{"compound": "O3 Pt3 S1", "space_group": "R-3c, #167", "method": "r²SCAN", "remark": "doubtful: the cell and its end members may not have kept one structure", "energy relative to the composition-weighted average of Pt3O4 and Pt3S4 in their Pm-3n forms [meV per atom]": 53.74}